Calculations on MgZnBe2Se4 (I-4) with r2SCAN+D3(BJ)-ATM yield a static εr of 8.1.
Calculations on AgZnPO4 (I-4) with r2SCAN meta-GGA yield a static εr of 6.7.
Calculations on Mg3Te2S (Cc) ((001) biaxial strain, ε = -0.75%) with GGA-PBEsol yield a static εr of 7.9.
Calculations on Al3BN4 (P-43m) ((110) biaxial strain, ε = +0.5%) with r2SCAN meta-GGA yield a static εr of 9.8.
Calculations on YBiO2Se (I4mm) with r2SCAN meta-GGA yield a static εr of 40.1.
With GGA-PBEsol, we obtain for RbAsTe2 (R3m) (remark: doubtful) a static εr of 42.0.
Calculations on SrFI (P4/nmm) with GGA-PBEsol yield a static εr of 7.8.
With r2SCAN meta-GGA, we obtain for Ba2InO3Br (P4/nmm) (+2% biaxial strain in the (001) plane) a static εr of 28.2.
With r2SCAN+D3(BJ), we obtain for CdAgPO4 (I-4) a static εr of 7.6.
Calculations on Na3TeO3F3 (R3) with r2SCAN meta-GGA yield a static εr of 5.7.
Calculations on ScAl4Sb2P3 (P1) with GGA-PBEsol yield a static εr of 13.8.
With LDA+U, we obtain for BaSrW2O8 (I-4m2) a static εr of 6.9.
Calculations on AlTaO4 (Cmmm) with r2SCAN meta-GGA yield a static εr of 42.9.
With GGA-PBEsol, we obtain for MgGaAlSeS2Te (P1) (-1.6% biaxial strain in the (001) plane) a static εr of 9.3.
With r2SCAN+D3(BJ), we obtain for InGaS2Te (Cc) a static εr of 11.1.
Calculations on CdAlNO (Pmc21) with GGA-PBEsol yield a static εr of 10.4.
Calculations on BeOsSi (I4mm) with N12 yield a static εr of 33.0.
With r2SCAN meta-GGA, we obtain for CsNa2F3 (Immm) a static εr of 6.4.
Calculations on CaZn3O4 (P-43m) with GGA-PBEsol yield a static εr of 9.2.
Calculations on Cs2Na2Mg4SbAs3 (I4mm) ((001) biaxial strain, ε = -3.6%) with GGA-PBEsol (remark: doubtful) yield a static εr of 12.3.
With r2SCAN meta-GGA, we obtain for InAl4Sb5 (I-4m2) ((001) biaxial strain, ε = -0.8%) a static εr of 12.3.
With r2SCAN meta-GGA, we obtain for BaAg2TiF8 (P2/m) a static εr of 10.2.
With r2SCAN meta-GGA, we obtain for strontium aluminate (SrAl2O4) (Pnma) a static εr of 12.6.
With GGA-PBEsol, we obtain for Sr2CdC3N6 (C2/m) a static εr of 9.5.